When Al4CdSb4S (space group No. 160) is calculated with DFT (PBEsol) (remark: doubtful), the mean electronic relative permittivity is 10.85 and the long-wavelength refractive index (mean over directions) is 3.294.
When Cs3LaLu2S6 (space group Cm) is calculated with GAM, the mean electronic relative permittivity is 4.634 and the long-wavelength refractive index (mean over directions) is 2.153.